Computed values

At the r2SCAN level, a substitutional H on an O site in amorphous indium zinc oxide (In/Zn = 1/1) (EF = EC, with ½O2 and ½H2 as reference states) (remark: a learned potential made the glass; not checked against measurements; some of its traps are shallow in r2SCAN, and may ionise in a larger cell) shows a site-to-site variation (standard deviation) of ΔHf for the defect with charge -1 of 0.73 eV.
According to HISS, V_O + 1H defect complex in a-InGaZnO4 (3 K/ps quench) (EF = EC, with ½O2 and ½H2 as reference states) (remark: a learned potential made the glass; not checked against measurements; some of its traps are shallow in r2SCAN, and may ionise in a larger cell) has a site-to-site variation (standard deviation) of ΔHf for the defect with charge -1 of 0.56 eV.
At the HSE06 (relaxed in HSE06) level, H_i in a-Ga-Zn-O (Ga:Zn = 2:1) (Fermi energy at EC, chemical potential set by ½H2) (remark: a learned potential made the glass; not checked against measurements) shows a site-to-site variation (standard deviation) of ΔHf for the defect with charge +1 of 0.24 eV, a site-to-site variation (standard deviation) of ΔHf for the defect with charge -1 of 0.39 eV and a standard deviation of E_form across sites for q = -1 (only the hydride included at q = -1) of 0.35 eV.
At the r2SCAN level, H interstitial in amorphous In-Ga-Zn-O (In:Ga:Zn = 5:1:6) (Fermi energy at EC, chemical potential set by ½H2) (remark: a learned potential made the glass; not checked against measurements) shows a site-to-site variation (standard deviation) of ΔHf for the defect with charge +1 of 0.17 eV and a standard deviation of E_form across sites for q = -1 (only the hydride included at q = -1) of 0.29 eV.
At the HSE06 level, F interstitial in amorphous Ga2O3 (Fermi energy at EC, chemical potential set by ½F2) (remark: a learned potential made the glass; not checked against measurements) shows a site-to-site variation (standard deviation) of ΔHf for the defect with charge -1 of 0.25 eV.
According to HSE06, interstitial H in amorphous In-Ga-Zn oxide (In:Ga:Zn = 2:1:2) (Fermi level at the conduction band minimum, against ½H2) (remark: a learned potential made the glass; not checked against measurements; some of its traps are shallow in r2SCAN, and may ionise in a larger cell) has a site-to-site variation (standard deviation) of ΔHf for the defect with charge -1 of 0.39 eV.